Calculations on a neutral native Be interstitial in BaBe₂N₂ (I4/mcm, no. 140) (relative to the pure elements, supercell of 30 atoms) with HSE (remark: doubtful: it includes the strain energy of another functional's geometry) yield an E_form of 2.86 eV.
Calculations on ZrPd6Si4 (P-6m2) with r²SCAN yield a unit-cell parameter a of 7.127 Å and a c-axis lattice parameter of 3.731 Å.
With HSE, we obtain for a Sc atom occupying a vanadium lattice site in Ta₂VO₆ (P4₂/mnm, no. 136) (site fraction 1/4) (remark: not the ground state) a calculated largest energy gap near the Fermi level of 1.013 eV, a calculated gap between the highest occupied and lowest unoccupied levels of 0.000 eV and a largest single-site spin moment (m_max) of 2.563 μB.
Calculations on the (11-20) surface of ScZrP2 (R-3m) (3.7 Å film) with r2SCAN+SOC yield an E_vac − EF of 3.66 eV.
Calculations on the neutral Ge vacancy (next to 3 Co, 2 Ge and 6 Pd) in PdCoGe (P6̄2m, no. 189) (supercell size: 27 atoms) with r²SCAN (remark: not the ground state; doubtful) yield a total magnetization of the cell of 15.29 μB.
Calculations on a (100) film of HfZrMo (about 8 Å thick, with Sc for the outermost Zr) with HISS yield a density of states N(E) averaged over approximately EF ± 0.2 eV of 0.773 states/eV per atom.
With GGA-PBEsol, we obtain for RuPdGa₂(110) (Fm3̄m, no. 225) (t_film = 4.3 Å) a density of states N(E) averaged over approximately EF ± 0.2 eV of 0.590 states/eV per atom.
With r2SCAN+SOC, we obtain for the (001) surface of ScPdSi (Pnma) (14.9 Å film) a density of states N(E) averaged over approximately EF ± 0.2 eV of 0.666 states/eV per atom.
With r²SCAN, we obtain for MgHg₂SSe₂ (Cmc2₁, no. 36) a unit-cell parameter a of 12.76 Å, a lattice parameter b of 7.345 Å and a c-axis lattice parameter of 6.944 Å.
With r2SCAN+D3(BJ), we obtain for V₃W₂Al (P4/mmm, no. 123) a calculated band gap of 0.00 eV.
With HSE, we obtain for MnBiSe₂Br (Pnma, no. 62) (remark: not the ground state) a calculated band gap of 1.88 eV.
Calculations on Bi₂InS₄Cl(010) (C2/m, no. 12) (t_film = 5.8 Å) with SevenNet-l3i5 (machine-learned potential) yield a surface energy per unit area of 0.48 J m⁻².
Calculations on Rb₂Ag₂CdHgSe₄ (C222, no. 21) with HSE yield a ΔHf of -0.70 eV atom⁻¹.
Calculations on SrCa₃MgZn₃ (Fmmm, no. 69) with MACE-MPA-0 (machine-learned potential) yield a bulk modulus of 26 GPa.
Calculations on Ta₂MoPd(110) (P4/mmm, no. 123) (t_film = 9.1 Å) with GGA-PBEsol yield a calculated band gap of 0.00 eV.
Calculations on Rb₂Pt₃S₄(110) (Fmmm, no. 69) (t_film = 5.5 Å) with GGA-PBEsol yield an E_vac − E_VBM of 3.50 eV.